DFT results

Formula & Symmetry & Method & Result \\
\hline
Au3V & Pm-3m, No. 221 & GGA-PBEsol & density of states within about 0.2 eV of the Fermi energy 0.884 states/eV per atom; average vF 2.878 10⁵ m/s; spin polarization P close to the Fermi level 40.06 %; largest on-site spin moment 2.641 μB \\
AlIrBa2 & R3m, No. 160 & HSE & calculated band gap 0.0 eV \\